Simulation summary

CuGeO<sub>2</sub> in #36 / DFT (PBE) / formation energy -0.78 eV per atom